Calculated properties

1. Au2Pt [C2/m, no. 12]: CHGNet 0.3.0 (machine-learned potential) lowest optical phonon at the zone centre (negative if imaginary) 35.37 cm⁻¹